{"compound": "uncovered (111) face of CoSi₂ with a terminal silicon–cobalt–silicon trilayer", "system": "Zr atom (in Cl3Zr; bonded to 3 Cl, and to 4 Si and 3 Co of the surface) of reacted ZrCl4 (split into Cl3Zr (on Co and Si) and Cl (on Co and Si)), coverage 0.91 per nm²", "method": "r2SCAN+rVV10", "remark": "other products may be lower", "length of the shortest zirconium–chlorine bond [Å]": 2.35, "max. Zr-Cl bond distance [Å]": 2.56, "minimum Zr–Si bond distance to the substrate [Å]": 2.69, "maximum Zr–Si bond distance to the substrate [Å]": 3.07, "minimum Zr–Co bond distance to the substrate [Å]": 2.95, "maximum Zr–Co bond distance to the substrate [Å]": 3.16}
{"compound": "clean RuAl(110)", "system": "Zr atom (bonded to 4 Cl, and to Ru of the surface) of intact adsorbed ZrCl4, coverage 1.00 per nm²", "method": "r2SCAN+rVV10", "length of the shortest zirconium–chlorine bond [Å]": 2.52, "max. Zr-Cl bond distance [Å]": 2.65, "bond length between adsorbate Zr and surface Ru [Å]": 2.31, "height above the topmost non-hydrogen atom of the adsorbate-free surface [Å]": 2.1}
{"compound": "hydroxyl-covered monoclinic HfO₂(1̄11) with OH densities of 2.3 nm⁻² (terminal) and 2.3 nm⁻² (bridging)", "system": "Zr atom (in Cl3Zr; bonded to 3 Cl, and to 3 O of the surface) of the adsorbed product of the step O-H* + ZrCl4 → O-ZrCl3* + HCl, coverage 0.76 per nm²", "method": "r2SCAN+rVV10", "remark": "the product may have lower forms", "length of the shortest zirconium–chlorine bond [Å]": 2.37, "max. Zr-Cl bond distance [Å]": 2.61, "minimum Zr–O bond distance to the substrate [Å]": 2.00, "maximum Zr–O bond distance to the substrate [Å]": 2.25, "height above the topmost non-hydrogen atom of the adsorbate-free surface [Å]": 0.6}